Computed values

collision-limit rate theory on ωB97M-V//ωB97X-D3(BJ) gives Ni(NH2)Cl + NH3 → Ni(NH2)2 + HCl (gas-phase protonolysis) (remark: this method missed its lab check on rates; no saddle was found, and the real rate may be far lower) a log10 of the upper-bound bimolecular rate constant in cm³/(molecule·s) at 100 °C (high-pressure limit) of -24.5, a log10 of the upper-bound bimolecular rate constant in cm³/(molecule·s) at 200 °C (high-pressure limit) of -21.3, a log10 of the upper-bound bimolecular rate constant in cm³/(molecule·s) at 300 °C (high-pressure limit) of -19.2 and a log10 of the upper-bound bimolecular rate constant in cm³/(molecule·s) at 400 °C (high-pressure limit) of -17.7. collision-limit rate theory on r²SCAN-D4//ωB97X-D3(BJ) gives the gas-phase abstraction Ru(C2H5)Cp(CO)2 + Br → Ru(CH3CH)Cp(CO)2 + HBr (remark: not checked against measurements; no saddle was found, and the real rate may be far lower) a log10 of the upper-bound bimolecular rate constant in cm³/(molecule·s) at 100 °C (high-pressure limit) of -10.2, a log10 of the upper-bound bimolecular rate constant in cm³/(molecule·s) at 200 °C (high-pressure limit) of -9.8, a log10 of the upper-bound bimolecular rate constant in cm³/(molecule·s) at 300 °C (high-pressure limit) of -9.6 and a log10 of the upper-bound bimolecular rate constant in cm³/(molecule·s) at 400 °C (high-pressure limit) of -9.5. collision-limit rate theory on CCSD(T)//ωB97X-D3(BJ) predicts that Sn(NH2)2Cl2 + NH3 → Sn(NH2)3Cl + HCl (gas-phase protonolysis) (remark: the same calculation in ωB97M-V missed its lab check on rates; no saddle was found, and the real rate may be far lower) has a log10 of the upper-bound bimolecular rate constant in cm³/(molecule·s) at 100 °C (high-pressure limit) of -20.5, a log10 of the upper-bound bimolecular rate constant in cm³/(molecule·s) at 200 °C (high-pressure limit) of -18.1, a log10 of the upper-bound bimolecular rate constant in cm³/(molecule·s) at 300 °C (high-pressure limit) of -16.6 and a log10 of the upper-bound bimolecular rate constant in cm³/(molecule·s) at 400 °C (high-pressure limit) of -15.4. collision theory for hard spheres 5 Å across gives vapor-phase SiHCl insertion into a bond of MoO2Cl2 producing MoO2(SiHCl2)Cl (remark: not checked against measurements; no saddle was found, and the real rate may be far lower; one step's saddle wasn't found in DFT; may be far slower at low pressure) a log10 of the upper-bound bimolecular rate constant in cm³/(molecule·s) at 100 °C (high-pressure limit) of -9.5, a log10 of the upper-bound bimolecular rate constant in cm³/(molecule·s) at 200 °C (high-pressure limit) of -9.4, a log10 of the upper-bound bimolecular rate constant in cm³/(molecule·s) at 300 °C (high-pressure limit) of -9.4 and a log10 of the upper-bound bimolecular rate constant in cm³/(molecule·s) at 400 °C (high-pressure limit) of -9.4. collision-limit rate theory on PW6B95-D3(BJ)//ωB97X-D3(BJ) predicts that the gas-phase ligand exchange Zr(CH3)2Cl2 + Al(CH3)3 → Zr(CH3)3Cl + Al(CH3)2Cl (remark: not checked against measurements; no saddle was found, and the real rate may be far lower) has a log10 of the upper-bound bimolecular rate constant in cm³/(molecule·s) at 100 °C (high-pressure limit) of -14.1, a log10 of the upper-bound bimolecular rate constant in cm³/(molecule·s) at 200 °C (high-pressure limit) of -12.9, a log10 of the upper-bound bimolecular rate constant in cm³/(molecule·s) at 300 °C (high-pressure limit) of -12.1 and a log10 of the upper-bound bimolecular rate constant in cm³/(molecule·s) at 400 °C (high-pressure limit) of -11.6. collision-limit rate theory on CCSD(T)//ωB97X-D3(BJ) gives gas-phase ligand exchange between ZrH2Cl2 and BH3 to form ZrH3Cl and BH2Cl (remark: not checked against measurements; no saddle was found, and the real rate may be far lower; the pair may be trapped as a complex) a log10 of the upper-bound bimolecular rate constant in cm³/(molecule·s) at 100 °C (high-pressure limit) of -26.6, a log10 of the upper-bound bimolecular rate constant in cm³/(molecule·s) at 200 °C (high-pressure limit) of -22.8, a log10 of the upper-bound bimolecular rate constant in cm³/(molecule·s) at 300 °C (high-pressure limit) of -20.3 and a log10 of the upper-bound bimolecular rate constant in cm³/(molecule·s) at 400 °C (high-pressure limit) of -18.6. collision-limit rate theory on PBE0-D3(BJ)//ωB97X-D3(BJ) predicts that the gas-phase ligand exchange YCl3 + SiH3N(CH3)2 → Y(N(CH3)2)Cl2 + SiH3Cl (remark: not checked against measurements; no saddle was found, and the real rate may be far lower; the pair may be trapped as a complex) has a log10 of the upper-bound bimolecular rate constant in cm³/(molecule·s) at 100 °C (high-pressure limit) of -18.6, a log10 of the upper-bound bimolecular rate constant in cm³/(molecule·s) at 200 °C (high-pressure limit) of -16.8, a log10 of the upper-bound bimolecular rate constant in cm³/(molecule·s) at 300 °C (high-pressure limit) of -15.6 and a log10 of the upper-bound bimolecular rate constant in cm³/(molecule·s) at 400 °C (high-pressure limit) of -14.7. collision-limit rate theory on ωB97M-V//ωB97X-D3(BJ) predicts that the gas-phase protolysis Ir(Me-amd)(CO)2 + HI → IrI(CO)2 + HMe-amd (HMe-amd: N,N'-dimethylacetamidine, Me-amd: N,N'-dimethylacetamidinate) (remark: this method missed its lab check on rates; no saddle was found, and the real rate may be far lower; the pair may be trapped as a complex; a second search found a slower path, over a saddle) has a log10 of the upper-bound bimolecular rate constant in cm³/(molecule·s) at 100 °C (high-pressure limit) of -13.8, a log10 of the upper-bound bimolecular rate constant in cm³/(molecule·s) at 200 °C (high-pressure limit) of -12.2, a log10 of the upper-bound bimolecular rate constant in cm³/(molecule·s) at 300 °C (high-pressure limit) of -11.2 and a log10 of the upper-bound bimolecular rate constant in cm³/(molecule·s) at 400 °C (high-pressure limit) of -10.5. collision-limit rate theory on r²SCAN-D4//ωB97X-D3(BJ) predicts that the gas-phase ligand exchange Al(CH3CH(CH3)O)(CH3)2 + Ga(CH3)3 → Al(CH3)3 + Ga(CH3CH(CH3)O)(CH3)2 (remark: not checked against measurements; no saddle was found, and the real rate may be far lower) has a log10 of the upper-bound bimolecular rate constant in cm³/(molecule·s) at 100 °C (high-pressure limit) of -17.5, a log10 of the upper-bound bimolecular rate constant in cm³/(molecule·s) at 200 °C (high-pressure limit) of -15.9, a log10 of the upper-bound bimolecular rate constant in cm³/(molecule·s) at 300 °C (high-pressure limit) of -14.8 and a log10 of the upper-bound bimolecular rate constant in cm³/(molecule·s) at 400 °C (high-pressure limit) of -14.0. collision theory for hard spheres 5 Å across predicts that gas-phase ligand exchange between MoHCl4 and AlH3 to form MoH2Cl3 and AlH2Cl (remark: not checked against measurements; no saddle was found, and the real rate may be far lower; the pair may be trapped as a complex) has a log10 of the upper-bound bimolecular rate constant in cm³/(molecule·s) at 100 °C (high-pressure limit) of -9.4, a log10 of the upper-bound bimolecular rate constant in cm³/(molecule·s) at 200 °C (high-pressure limit) of -9.3, a log10 of the upper-bound bimolecular rate constant in cm³/(molecule·s) at 300 °C (high-pressure limit) of -9.3 and a log10 of the upper-bound bimolecular rate constant in cm³/(molecule·s) at 400 °C (high-pressure limit) of -9.2. collision-limit rate theory on PBE0-D3(BJ)//ωB97X-D3(BJ) predicts that gas-phase ligand exchange between ScH2Cl and SiH4 to form ScH3 and SiH3Cl (remark: not checked against measurements; no saddle was found, and the real rate may be far lower) has a log10 of the upper-bound bimolecular rate constant in cm³/(molecule·s) at 100 °C (high-pressure limit) of -29.9, a log10 of the upper-bound bimolecular rate constant in cm³/(molecule·s) at 200 °C (high-pressure limit) of -25.5, a log10 of the upper-bound bimolecular rate constant in cm³/(molecule·s) at 300 °C (high-pressure limit) of -22.6 and a log10 of the upper-bound bimolecular rate constant in cm³/(molecule·s) at 400 °C (high-pressure limit) of -20.6. collision-limit rate theory on CCSD(T)//ωB97X-D3(BJ) predicts that gas-phase ligand exchange between TiH2I2 and SiH4 to form TiH3I and SiH3I (remark: not checked against measurements; no saddle was found, and the real rate may be far lower; the pair may lose H2 instead) has a log10 of the upper-bound bimolecular rate constant in cm³/(molecule·s) at 100 °C (high-pressure limit) of -27.9, a log10 of the upper-bound bimolecular rate constant in cm³/(molecule·s) at 200 °C (high-pressure limit) of -23.8, a log10 of the upper-bound bimolecular rate constant in cm³/(molecule·s) at 300 °C (high-pressure limit) of -21.1 and a log10 of the upper-bound bimolecular rate constant in cm³/(molecule·s) at 400 °C (high-pressure limit) of -19.2.